Within PBE+D3(BJ), Li₃PSe₃S [Cm] (remark: doubtful: it includes the strain energy of another functional's geometry) is found to have an energy of mixing from Li3PS4 and Li3PSe4 in the I-42m structure of 0.988 meV/atom.